When the reaction HfCp(NMe2)3 → Hf(C5H5)(NMe2)2* + NMe2* (HfCp(NMe2)3 = (cyclopentadienyl)tris(dimethylamido)hafnium) at a full inhibitor layer of 1-octanethiol (bound by OctSH → C8H17S* + ½ H2; 6.1 per nm²) on bare W(110) (1.48 nm² cell, gas at 10 Pa) is calculated with transition-state theory on rev-vdW-DF2//r²SCAN+rVV10 (remark: not checked against measurements; a structure isn't fully relaxed; a surface atom is drawn up, over an unknown barrier; from a constrained structure, not a true saddle; the final products' energy is unknown; with estimated vibrations), the log10 of the net turnover frequency in s⁻¹ at 150 °C, neglecting competing reactions is -135.4, the log10 of the net turnover frequency in s⁻¹ at 250 °C, neglecting competing reactions is -110.9 and the log10 of the net turnover frequency in s⁻¹ at 350 °C, neglecting competing reactions is -94.2. We ran rev-vdW-DF2//r²SCAN+rVV10 on the reaction Ru(tmm)(CO)3 → Ru(tmm)(CO)2* + CO* (Ru(tmm)(CO)3 = tricarbonyl(trimethylenemethane)ruthenium) at a full inhibitor layer of (dimethylamino)dimethyl(octyl)silane (bound by SiMe2(nOct)(NMe2) → SiC12H28N* + ½ H2; 1.9 per nm²) on bare Ru(0001) surface (1.57 nm² of surface per supercell) (remark: not checked against measurements) and found that its ΔEr for forming the adsorbed products from the non-interacting reactants is -2.23 eV. When the reaction [C6H13S]* + Ru(tmm)(CO)3 → [C6H13S]Ru(tmm)(CO)2* + CO (Ru(tmm)(CO)3 = tricarbonyl(trimethylenemethane)ruthenium) at a full inhibitor layer of hexanethiol (bound by HexSH → C6H13S* + ½ H2; 6.1 per nm²) on bare Cu(111) (1.48 nm² cell, gas at 10 Pa) is calculated with transition-state theory on optB88-vdW//r²SCAN+rVV10 (remark: not checked against measurements; a structure isn't fully relaxed; from a constrained structure, not a true saddle; its electronic state is in doubt; with estimated vibrations), the log10 of the rate constant from the adsorbed state in s⁻¹ at 250 °C is -80.5. When the reaction O-[C6H15Si]* + HfCl4 → O-HfCl3* + [C6H15Si]Cl at a full inhibitor layer of butyl(dimethylamino)dimethylsilane (bound by SiMe2(nBu)(NMe2) + H* → SiC6H15* + C2H7N; 2.5 per nm²) on amorphous HfO2 with 6.7 OH per nm² (1.19 nm² cell) is calculated with r²SCAN+rVV10 (remark: one patch of a glass that a learned potential made), the d(Si–Cl) of the reacting pair at the TS is 2.47 Å, the d(Hf–O) of the reacting pair at the TS is 1.97 Å, the d(Si–O) of the reacting pair at the TS is 2.07 Å and the d(Hf–Cl) of the reacting pair at the TS is 2.49 Å. We ran optB88-vdW//r²SCAN+rVV10 on the reaction O-H* + HfCl4 → O-HfCl3* + HCl at a full inhibitor layer of 3-hexyne (bound by hexyne + H* → C6H11*; 2.7 per nm²), less one molecule per cell, on amorphous WO3 with 4.1 OH per nm² (a model of tungsten's native oxide) (1.46 nm² cell) (remark: not checked against measurements; one patch of a glass that a learned potential made) and found that its ΔETS (vs. separated reactants) is -0.46 eV, its reaction barrier from the adsorbed state is 0.61 eV, its ΔETS, inhibited minus uninhibited surface, each at its best site is 0.32 eV and its energy of the separated products relative to the separated reactants is -0.17 eV. When bis(cyclopentadienyl)ruthenium adsorbed on amorphous SiO2 with a surface F density of 4.1 nm⁻² (1.45 nm² of surface per supercell) is calculated with transition-state theory on HSE06-D3(BJ)//r²SCAN+rVV10 (remark: not checked against measurements; one patch of a glass that a learned potential made; the slab has a lower form), the Arrhenius activation energy for molecular desorption (250 °C) is 0.61 eV, the log10 of the first-order rate constant for molecular desorption in s⁻¹ at 150 °C is 8.9, the log10 of the first-order rate constant for molecular desorption in s⁻¹ at 250 °C is 10.3, the log10 of the first-order rate constant for molecular desorption in s⁻¹ at 350 °C is 11.2 and the log10 of the first-order rate constant for molecular desorption in s⁻¹ at 450 °C is 11.9. When the reaction C6H11* + H2O → C6H12O + H* at a full inhibitor layer of 3-hexyne (bound by hexyne + H* → C6H11*; 2.7 per nm²) on amorphous MoO3 with 4.1 × 10¹⁴ OH/cm² (model of Mo native oxide) (surface cell area 1.46 nm², p = 10 Pa) is calculated with transition-state theory on optB88-vdW//r²SCAN+rVV10 (remark: r2SCAN+rVV10 missed its lab check on layers' densities and losses; a higher saddle may lie on the way; an unconfirmed saddle; one patch of a glass that a learned potential made; the loss may only thin the layer; with estimated vibrations), the log10 of the net turnover frequency in s⁻¹ at 150 °C, neglecting competing reactions is -9.7, the log10 of the net turnover frequency in s⁻¹ at 250 °C, neglecting competing reactions is -7.7, the log10 of the net turnover frequency in s⁻¹ at 350 °C, neglecting competing reactions is -6.2 and the log10 of the net turnover frequency in s⁻¹ at 450 °C, neglecting competing reactions is -5.2. We ran transition-state theory on rev-vdW-DF2//r²SCAN+rVV10 on the reaction [C4H9S]* + MoO2Br2 → Br* + [C4H9S]MoO2Br* at a full inhibitor layer of butanethiol (bound by BuSH → C4H9S* + ½ H2; 5.6 per nm²), less one molecule per cell, on clean TiN(100) surface (surface cell area 1.78 nm², p = 10 Pa) (remark: not checked against measurements; a higher saddle may lie on the way; from a constrained structure, not a true saddle; its electronic state is in doubt; the reference layer relaxed to a lower form; the top is only an upper limit; the top may be a constrained point on the way into the layer; the top of the way in, as none of the reaction's own was located; with estimated vibrations) and found that its log10 of the rate constant from the adsorbed state in s⁻¹ at 400 °C is 6.3 and its log10 of the forward turnover frequency in s⁻¹ at 400 °C, neglecting the reverse reaction is -4.7. We ran transition-state theory on r²SCAN+rVV10 on bis(ethylcyclopentadienyl)ruthenium adsorbed on a full inhibitor layer of acetic acid (bound by AcOH + OH* → C2H3O2* + H2O; 3.8 per nm²) on disordered RuO2 adlayer on Ru(0001) with surface OH coverage of 3.8 per nm² (model of native RuOx on Ru) (1.57 nm² of surface per supercell) (remark: not checked against measurements; one patch of a glass that a learned potential made; with estimated vibrations) and found that its Arrhenius activation energy for molecular desorption (250 °C) is 1.08 eV, its log10(ν_des / s⁻¹) for desorption of the intact molecule at 250 °C is 18.2, its log10 of the first-order rate constant for molecular desorption in s⁻¹ at 150 °C is 5.4, its log10 of the first-order rate constant for molecular desorption in s⁻¹ at 250 °C is 7.8 and its log10 of the first-order rate constant for molecular desorption in s⁻¹ at 350 °C is 9.5. We ran optB88-vdW//r²SCAN+rVV10 on tricarbonyl(trimethylenemethane)ruthenium adsorbed on a full inhibitor layer of aniline (bound by aniline → C6H6N* + ½ H2; 3.9 per nm²), less one molecule per cell, on Mo(110) with a (2×1) array of threefold-coordinated O adatoms at a coverage of 0.5 ML (1.82 nm² of surface per supercell) (remark: not checked against measurements) and found that its energy change on adsorption of the intact molecule (negative if bound) is -0.74 eV. We ran transition-state theory on optB88-vdW//r²SCAN+rVV10 on the reaction N-H* + Mn(iPr-amd)2 → N-Mn(iPr-amd)* + HiPr-amd (Mn(iPr-amd)2 = bis(N,N'-diisopropylacetamidinato)manganese) on a-Si3N4 slab terminated by NH2 (4.3 nm⁻²) and NH (4.3 nm⁻²) (surface cell area 2.33 nm², p = 10 Pa) (remark: not checked against measurements; its edge-sharing tetrahedra may be unusually reactive; one patch of a glass that a learned potential made; the slab has a lower form) and found that its Arrhenius activation energy for desorption of the gaseous product at 250 °C is 1.36 eV and its lg(k_des/s⁻¹) for gaseous product desorption, T = 250 °C is 6.8. We ran transition-state theory on optB88-vdW//r²SCAN+rVV10 on the reaction MoCl5 → MoCl4* + Cl* at a full inhibitor layer of butanethiol (bound by BuSH → C4H9S* + ½ H2; 5.4 per nm²) on bare Pt(111) (1.67 nm² cell, gas at 10 Pa) (remark: not checked against measurements; an unconfirmed saddle; each molecule is taken to wait as the bound ion; includes a rearrangement of the surface; the adsorbed precursor is ionized, so this holds only at about one per cell; the inhibitors move aside, over an unknown barrier; with estimated vibrations) and found that its log10 of the rate constant from the adsorbed state in s⁻¹ at 400 °C is -8.6. When bis(tert-butylimido)bis(dimethylamido)molybdenum adsorbed on model of the native oxide film on cobalt, wurtzite CoO(0001) with bridging OH at a surface density of 5.7 nm⁻² (1.40 nm² of surface per supercell) is calculated with transition-state theory on HSE06-D3(BJ)//r²SCAN+rVV10 (remark: not checked against measurements), the Arrhenius activation energy for molecular desorption (250 °C) is 1.52 eV, the log10 of the first-order rate constant for molecular desorption in s⁻¹ at 150 °C is 5.0, the log10 of the first-order rate constant for molecular desorption in s⁻¹ at 250 °C is 8.5, the log10 of the first-order rate constant for molecular desorption in s⁻¹ at 350 °C is 10.9 and the log10 of the first-order rate constant for molecular desorption in s⁻¹ at 450 °C is 12.5. We ran transition-state theory on rev-vdW-DF2//r²SCAN+rVV10 on the reaction N-H* + MoO2Cl2 → N-MoOCl2(OH)* on Si(100)-(2×1), with one NH2 and one H on each dimer, and every NH2 on the same side of the row (1.18 nm² cell, gas at 10 Pa) (remark: this method missed its lab check on sticking probabilities; a spin crossing wasn't calculated; other bonds change too; the product can fall back, so it assumes a further step that takes 1 s; the saddle may be that of another motion) and found that its log10 of the net turnover frequency in s⁻¹ at 150 °C, neglecting competing reactions is -7.1, its log10 of the net turnover frequency in s⁻¹ at 250 °C, neglecting competing reactions is -5.7, its log10 of the net turnover frequency in s⁻¹ at 350 °C, neglecting competing reactions is -5.0 and its log10 of the net turnover frequency in s⁻¹ at 450 °C, neglecting competing reactions is -5.9. We ran transition-state theory on r²SCAN+rVV10 on the reaction Mo(cht)(CO)2* + H2 → Mo(cht)(CO)(H2)* + CO on AlN(0001), with NH2 on three in four of the top Al atoms and NH3 on the rest, carrying the product of Mo(cht)(CO)3 → Mo(cht)(CO)2* + CO (surface cell area 1.00 nm², p = 10 Pa) (remark: not checked against measurements; the ligand could probably leave far faster unaided; the polar slab has an unscreened field; with estimated vibrations) and found that its log10 of the net turnover frequency in s⁻¹ at 150 °C, neglecting competing reactions is -20.4, its log10 of the net turnover frequency in s⁻¹ at 250 °C, neglecting competing reactions is -15.8, its log10 of the net turnover frequency in s⁻¹ at 350 °C, neglecting competing reactions is -12.7 and its log10 of the net turnover frequency in s⁻¹ at 450 °C, neglecting competing reactions is -10.4. We ran r²SCAN+rVV10 on the reaction [C4H9S]* + Hf(NMe2)4 → NMe2* + [C4H9S]Hf(NMe2)3 (Hf(NMe2)4 = tetrakis(dimethylamido)hafnium) at a full inhibitor layer of butanethiol (bound by BuSH + OH* → C4H9S* + H2O; 5.8 per nm²) on hydroxylated hexagonal La2O3(0001) (10.0 OH/nm²) (1.20 nm² of surface per supercell) (remark: not checked against measurements; from a constrained structure, not a true saddle; the slab has a lower form; the surface has many forms, and lower ones may exist) and found that its ΔETS (vs. separated reactants) is 8.73 eV and its reaction barrier from the adsorbed state is 9.36 eV. When the reaction Hf(OiPr)4 → Hf(OiPr)3* + OiPr* (Hf(OiPr)4 = tetraisopropoxohafnium) on bare Co(0001) surface (1.47 nm² of surface per supercell) is calculated with r²SCAN+rVV10, the Hf–O separation at the saddle point for the bond that breaks is 3.12 Å and the lower bound on the imaginary frequency of the transition state is 74 cm-1. When bis(ethylcyclopentadienyl)ruthenium adsorbed on a full inhibitor layer of aniline (bound by aniline → C6H6N* + H*; 2.7 per nm²) on adsorbate-free amorphous Al2O3 (1.11 nm² of surface per supercell) is calculated with r²SCAN+rVV10 (remark: not checked against measurements; one patch of a glass that a learned potential made), the energy change on adsorption of the intact molecule (negative if bound) is -1.31 eV. We ran r²SCAN+rVV10 on the reaction HfCp(NMe2)3 → C11H22HfN3* + H* (by C-H scission; HfCp(NMe2)3 = (cyclopentadienyl)tris(dimethylamido)hafnium) on bare WC(0001), W termination (0.88 nm² of surface per supercell) (remark: crowded by its periodic images) and found that its C–H separation at the saddle point for the bond that breaks is 1.52 Å, its lower bound on the imaginary frequency of the transition state is 1136 cm-1 and its ZPE correction to ETS (reference: separated reactants) is -0.13 eV. When the reaction Ge-H* + B2H6 → Ge-B2H5* + H2 on Ge(100)-(2×1):H with one H per dimer atom (1.28 nm² of surface per supercell) is calculated with rev-vdW-DF2//r²SCAN+rVV10 (remark: not checked against measurements; other bonds change too), the ΔEr for forming the adsorbed products from the non-interacting reactants is -0.15 eV, the energy of the separated products relative to the separated reactants is -0.10 eV and the desorption energy of the gaseous by-product is 0.05 eV.